{"compound": "Sr2TiSnO6", "space_group": "Fm-3m, #225", "system": "(001)-plane biaxial strain: +2%", "method": "DFT (PBEsol)", "volume [Å³ per atom]": 13.0}